Calculated properties

reduced-density amorphous InGaZnO$_4$ (ρ = 5.24 g cm⁻³), O atom (bonded to 1 In, 1 Ga and 1 Zn; 2.93 Å from the defect) at an O vacancy holding two H (charge +2; as one H on metal and a hydroxyl; the missing O was bonded to 1 In, 1 Ga and 1 Zn; nearest metals Ga at 1.6 Å, Zn at 2.0 Å, Zn at 3.0 Å, In at 3.0 Å and In at 3.6 Å)
functional: HSE06 on r2SCAN geometries
remark: such values missed their lab check; a learned potential made the glass
NQCC C_Q for ¹⁷O: 5.50 MHz

α-cristobalite SiO$_2$ (101) with silanol number α$_{OH}$ = 4.9 nm⁻² (single silanols), C atom (in C4H11OSi; bonded to 3 H and Si; one of 2 alike) of the adsorbed product of the step O-H* + SiMe3(OEt) → O-SiMe2(OEt)* + CH4, adsorbed at a surface density of 0.61 × 10¹⁴ per cm²
functional: HSE06 ΔSCF on r2SCAN+rVV10 geometries
remark: not checked against measurements; the product may have lower forms
core-level C 1s binding-energy shift (relative to C bonded to 3 H and Si in gaseous SiMe3(OEt)): 0.33 eV